Simulation summary

crystal & space group & case & method & remark & substitution energy [eV] \\
\hline
B2 PdAl & Pm-3m & Mo substituting for Pd, 1 in 16 & DFT (r2SCAN) & doubtful & 1.6 \\